Calculated properties

We ran TASK on an N vacancy with 2 H atoms added near the interface between SiO₂ and the polar faces of GaN (depth 1.3 Å in the GaN, Ga-polar (0001) face against SiO₂, interface 1) (remark: one site in one model; the defect moves or rebonds away from this site; includes a wider rearrangement of the stack; its depth differs with its charge; the same calculation in HSE06 missed its lab check) and found that its ε(+1/-1) − E_VBM, GaN is 2.56 eV.